Calculated properties

| Crystal | Symmetry | Case | experiment | Theory | Remark | Result |
|---|---|---|---|---|---|---|
| La3Ni4P4 | Immm | - | - | DFT-r2SCAN | - | interband ε2 at 0.5 eV 47; interband ε2 at 0.75 eV 32; interband ε2 at 1 eV 25; interband ε2 at 1.25 eV 17; interband ε2 at 1.5 eV 20; interband ε2 at 2 eV 13 |
| La2AuC2 | C2/c | - | - | DFT-r2SCAN | - | density of states at the Fermi level with spin-orbit coupling 0.55 per eV per atom |
| Ba2BeNpS5 | Cmc21 | - | - | r2SCAN+rVV10 | - | abs(m_spin) on Np (SOC) 2.73 μ_B |
| SrCu4AsP2 | P4/mmm | - | - | DFT-r2SCAN | - | ρλ along the worst axis 19.6 ×10⁻¹⁶ Ω m² |
| Zr5Ge3O | P63/mcm | - | - | DFT-r2SCAN | - | bare Drude plasma energy 3.02 eV; lowest principal unscreened plasma frequency 2.41 eV; lowest plasmon energy ħω_pl 17.47 eV; solar absorptance at zero transmittance 49 %; visible light transmittance of a 10 nm film 27 %; width of the hyperbolic region 0.00 eV |
| Sc6AlBi2 | P-62m | - | - | DFT-r2SCAN | - | ρλ along the worst axis 49.4 ×10⁻¹⁶ Ω m²; spin polarization of the current -24 % |
| KUSi2O7 | P4/mbm | - | - | r2SCAN+U shifted to the HSE06 gap | - | refractive index n (λ → ∞) 1.69; clamped-ion dielectric permittivity ε(∞) 2.84; refractive index at 589 nm 1.71; optical birefringence (λ → ∞) 0.072; birefringence Δn at 589 nm 0.077; Vd 38 |
| Sn2Sb2Te5 | P-3m1 | Sn-119 Mossbauer data | - | r2SCAN+rVV10 | - | isomeric shift of Sn referred to CaSnO3 or SnO2 3.45 mm/s; quadrupole splitting ΔEQ of Sn -0.01 mm/s; electric field gradient Vzz at Sn 0.141 ×10²¹ V/m²; ηQ(Sn) 0.00 |
| Nd4N2Se3 | C2/c | - | - | DFT-r2SCAN | - | hole effective mass along b 0.85 m₀; hole effective mass at 22° from [101] 1.0 m₀; hole effective mass at 15° from [10−1] 2.1 m₀ |
| Rb2IrTe3O12 | C2/m | - | - | DFT-r2SCAN | - | average Rb Bader charge 0.91 e; average Ir Bader charge 1.94 e; average Te Bader charge 3.44 e; average O Bader charge -1.17 e |
| Y2FeCo | Amm2 | - | - | DFT-r2SCAN | - | shortest Fe–Co bond length 2.27 Å; shortest Y–Co bond length 2.97 Å; shortest Y–Fe bond length 3.00 Å |
| post-spinel NaRu2O4 | - | - | - | DFT-r2SCAN | - | orbital-resolved DOS at EF for Ru 4d (eV⁻¹ per Ru atom) 0.69; orbital-resolved DOS at EF for O 2p (eV⁻¹ per O atom) 0.13 |
| SrCa14Mg | P4/mmm | - | - | DFT-r2SCAN | - | average Sr Bader charge 0.66 e; average Ca Bader charge 0.09 e; average Mg Bader charge -1.88 e |
| Sr3La2Pt4Zn2 | P-3m1 | - | - | r2SCAN+rVV10 | - | real part of the dielectric function at 633 nm -4.5; imaginary permittivity ε″ at 633 nm 14 |
| Ba3CaY3Te8 | R-3m | - | - | r2SCAN+rVV10 | - | bare Drude plasma energy 2.13 eV; lowest principal unscreened plasma frequency 2.07 eV; lowest plasmon energy ħω_pl 0.82 eV; width Δ(ħω) of the transparency band above the plasmon 0.14 eV; solar absorptance at zero transmittance 77 %; visible light transmittance of a 10 nm film 82 % |
| Co3O2F4 | P21/c | - | - | r2SCAN+U | - | conduction-band effective mass along b 8.6 m₀; electron effective mass me* at 8° from a 22 m₀ |
| KGdW2O8 | C2/c | - | - | DFT-r2SCAN | - | total magnetic moment per atom 0.58 μB per atom |
| Ba2CaRh | Immm | - | - | r2SCAN+rVV10 | - | hydrostatic bulk modulus 12.9 GPa |
| Y2CoSi3 | P6/mmm | - | - | DFT-r2SCAN | - | 450 nm reflectance 44 %; 550 nm reflectance 44 %; 633 nm reflectance 45 %; 650 nm reflectance 46 % |
| Fe2Pd7Pt2 | P-1 | - | - | DFT-r2SCAN | - | E_f -0.16 eV/atom |
| SrAgSn4 | P21/m | - | - | DFT-r2SCAN | - | ρλ along the worst axis 19.4 ×10⁻¹⁶ Ω m² |
| SnTe2 | R-3m | - | - | r2SCAN+rVV10 | - | tellurium 5p band centre (filled states only, Fermi level at zero) -2.43 eV |
| Ca2Rh2GeSi | P4mm | - | - | DFT-r2SCAN | - | silicon 3p occupation number per atom 3.2; silicon 3p band centre (filled states only, Fermi level at zero) -3.35 eV |
| BSeF | C2/m | - | - | r2SCAN+rVV10 | - | electric field gradient Vzz at F 14.6 ×10²¹ V/m²; ηQ(F) 0.03 |
| NiHf2S4 | Fd-3m | - | - | DFT-r2SCAN | - | average Ni Bader charge 0.50 e; average Hf Bader charge 2.12 e; average S Bader charge -1.18 e |
| MoCo2Ru | P4/mmm | - | - | DFT-r2SCAN | - | real part of the dielectric function at 633 nm -3.7; imaginary permittivity ε″ at 633 nm 48 |
| V3B2 | P4/mbm | - | - | DFT-r2SCAN | - | bare Drude plasma energy 4.08 eV; lowest principal unscreened plasma frequency 3.66 eV; lowest plasmon energy ħω_pl 12.69 eV; solar absorptance at zero transmittance 42 %; visible light transmittance of a 10 nm film 21 %; width of the hyperbolic region 0.00 eV |
| La2MgGa7 | P-4m2 | - | - | DFT-r2SCAN | - | reflectance trough wavelength 720 nm; reflectance at the dip 58 % |
| Tl4CdI6 | P4/mnc | - | band gap = 2.8 eV, band gap = 2.8 eV (direct) | DFT-HSE06 | - | calculated smallest direct band-gap energy Eg,dir 2.61 eV; calculated SOC-corrected band gap 2.23 eV; calculated smallest same-k valence-to-conduction gap with SOC 2.23 eV |
| Ag6CrF12 | R-3 | - | - | DFT-HSE06 | - | calculated smallest direct band-gap energy Eg,dir 0.20 eV |
| Sr2Rh3AuBi4 | P-4m2 | - | - | r2SCAN+rVV10 | - | calculated SOC-corrected band gap 0.00 eV |
| ZrRhIrGa | I-4m2 | - | - | DFT-r2SCAN | metallic, and in good metals electrons carry most of the heat | ratio of bulk modulus to shear modulus 2.58; longitudinal sound velocity 5.15 km/s; transverse sound velocity 2.60 km/s; Debye sound velocity vD 2.92 km/s; Debye temperature 347 K; minimum lattice thermal conductivity 0.92 W/mK |